First-principles data

Crystal	System	Functional	Remark	Thermochemical threshold Eth(0 K) [eV]
the gas-phase dissociative ionization e⁻ + CoCl2Br → CoCl2 + Br⁺ + 2 e⁻	-	ωB97M-V//ωB97X-D3(BJ)	not checked against measurements	12.69
gas-phase dissociative electron attachment e⁻ + SnMe3(NHMe) → SnMe2(NHMe)⁻ + CH3	-	PBE0-D3(BJ)//ωB97X-D3(BJ)	not checked against measurements	1.20
gas-phase ion-pair formation e⁻ + IrCp(SMe2) → Ir(SMe2)⁺ + Cp⁻ + e⁻	-	B2GP-PLYP-D3(BJ)//ωB97X-D3(BJ)	not checked against measurements; a ground state's spin is unsure	8.85
the gas-phase dissociative electron attachment e⁻ + ZrF2Cl → ZrFCl + F⁻	-	PBE0-D3(BJ)//ωB97X-D3(BJ)	not checked against measurements	3.52
gas-phase dissociative electron attachment e⁻ + SeH(tBu) → Se(tBu) + H⁻	-	r2SCAN-D4//ωB97X-D3(BJ)	not checked against measurements	2.51
dissociative ionization of gas-phase InCl3(PH3) by electron impact to give InCl2(PH3)⁺ + Cl + 2e⁻	-	B2GP-PLYP-D3(BJ)//ωB97X-D3(BJ)	not checked against measurements	10.86
formation of the SiH3⁺ fragment ion via e⁻ + Si(SiH3) → Si + SiH3⁺ + 2e⁻ in the gas phase	-	B2GP-PLYP-D3(BJ)//ωB97X-D3(BJ)	not checked against measurements	10.47
electron-impact fragmentation of SnCl2(NH2) gas into the cation SnCl(NH2)⁺ and the atomic anion Cl⁻	-	ωB97M-V//ωB97X-D3(BJ)	not checked against measurements	7.38
the gas-phase ion-pair formation e⁻ + Au(CO) → Au⁻ + CO⁺ + e⁻	-	r2SCAN-D4//ωB97X-D3(BJ)	not checked against measurements	12.66
dissociative electron attachment to gas-phase ReO3(OH) forming OH⁻ and ReO3	-	PBE0-D3(BJ)//ωB97X-D3(BJ)	not checked against measurements	2.99
gas-phase ion-pair formation e⁻ + MoOCl(NMe2) → MoOCl⁻ + NMe2⁺ + e⁻	-	PBE0-D3(BJ)//ωB97X-D3(BJ)	not checked against measurements; a ground state's spin is unsure; the ion is taken intact, though it has a lower isomer	10.67
the gas-phase dissociative ionization e⁻ + SnMe2F2 → SnMe2F + F⁺ + 2 e⁻	-	CCSD(T)//ωB97X-D3(BJ)	not checked against measurements	22.61
gas-phase dissociative ionization e⁻ + Ti(vinyl)Cl3 → Ti(vinyl)Cl2 + Cl⁺ + 2 e⁻	-	ωB97M-V//ωB97X-D3(BJ)	not checked against measurements	16.80
electron-attachment-induced cleavage of vapor-phase RuH2(CO)4 into neutral RuH(CO)4 and the atomic hydrogen anion	-	r2SCAN-D4//ωB97X-D3(BJ)	not checked against measurements	2.28
gas-phase dissociative ionization e⁻ + Mo(NtBu)(OH) → Mo(OH)⁺ + NtBu + 2 e⁻	-	ωB97M-V//ωB97X-D3(BJ)	not checked against measurements	12.13
electron-impact fragmentation of HfOCl gas into the cation HfO⁺ and the atomic anion Cl⁻	-	CCSD(T)//ωB97X-D3(BJ)	not checked against measurements	8.46
dissociative attachment of a free electron to an isolated BiH molecule to form Bi⁻ and H	-	ωB97M-V//ωB97X-D3(BJ)	not checked against measurements	1.10
electron-impact fragmentation of MoOBr4 gas into the cation MoBr4⁺ and the atomic anion O⁻	-	B2GP-PLYP-D3(BJ)//ωB97X-D3(BJ)	not checked against measurements	11.72
gas-phase dissociative ionization e⁻ + AlCl3(thf) → AlCl2(thf) + Cl⁺ + 2 e⁻	thf: tetrahydrofuran	r2SCAN-D4//ωB97X-D3(BJ)	not checked against measurements	18.31
gas-phase dissociative electron attachment e⁻ + Ru(allyl)(CO)2 → Ru(allyl)(CO)⁻ + CO	-	B2GP-PLYP-D3(BJ)//ωB97X-D3(BJ)	not checked against measurements; a ground state's spin is unsure	0.74
gas-phase ion-pair formation e⁻ + IrMeCl → IrCl⁻ + CH3⁺ + e⁻	-	CCSD(T)//ωB97X-D3(BJ)	not checked against measurements; a ground state's spin is unsure	10.50
dissociative ionization of gas-phase SiBrI2 by electron impact to give SiBrI⁺ + I + 2e⁻	-	B2GP-PLYP-D3(BJ)//ωB97X-D3(BJ)	not checked against measurements	10.41
the gas-phase dissociative ionization e⁻ + ZnCl2(NCMe) → ZnCl2 + MeCN⁺ + 2 e⁻	NCMe: acetonitrile	B2GP-PLYP-D3(BJ)//ωB97X-D3(BJ)	not checked against measurements	12.72
gas-phase dissociative ionization e⁻ + Hf(NMe2)3(NEtMe) → Hf(NMe2)3⁺ + NEtMe + 2 e⁻	-	PBE0-D3(BJ)//ωB97X-D3(BJ)	not checked against measurements	9.19